DFT results

- CdHg2S2Se (Cmc21), (010) surface, 3.6 Å film: PBEsol+D3(BJ) (remark: doubtful: it includes the strain energy of another functional's geometry) surface formation energy 0.51 J/m^2